Calculated properties

palladium, (111) surface plane, 13.7 Å thick layer by DFT-PBE → E$_{surf}$ 1.34 J/m^2; vs observed: Pd (fcc, Fm-3m): mean surface energy 2.1 J/m²
AgAl5S8 in F-43m by DFT-PBE → a-axis length 10.18 Å
ZnAgZr4 in Cmmm by PET-OMAD-S (machine-learned potential) → aggregate shear-wave velocity V$_S$ 1.867 km s⁻¹, θ$_D$ from the mean sound velocity 230.5 K
O3-type sodium chromium disulfide, (11$\bar{2}$0) surface plane, 3.5 Å thick layer by DFT-r2SCAN → nearest-neighbor distance averaged over all atoms 2.398 Å, extent of the slab's atomic coordinates along the surface normal 1.999 Å, shortest interatomic distance 2.270 Å
SnGeHf$_2$O$_6$, Nb on the Hf site in a sheet, 1 out of 6 by optB88-vdW (remark: doubtful) → workfunction 3.51 eV
delafossite AgLuO$_2$, Mn on the Ag site, 1 out of 7 by DFT-PBEsol (remark: doubtful) → substitution energy E$_{sub}$ -0.28 eV
niobium phosphide in Fdd2, #43, S on the P site, +0.75% equibiaxial strain parallel to (110), S doping level 5.56% by DFT-PBE → calculated E$_{gap}$ (HOMO-LUMO) 0.000 eV
Mn3S2Se in Immm by PET-OMat-S (machine-learned potential) → bulk modulus B 29 GPa